monoclinic Ca3O6Ru [P21/c, #14] by DFT-r2SCAN -> bulk modulus 130 GPa